DFT results

When ordered NaTa₀.₅Nb₀.₅O₃ [R3] is calculated with r²SCAN (remark: doubtful: it includes the strain energy of another functional's geometry), the NaNbO₃–NaTaO₃ mixing energy (R3c endmembers as reference) is 1.527 meV per atom.